compound & symmetry & functional & volume [Å³/atom] \\
\hline
Sn2ZnSb2 & P3m1 & r²SCAN+rVV10 & 29.1 \\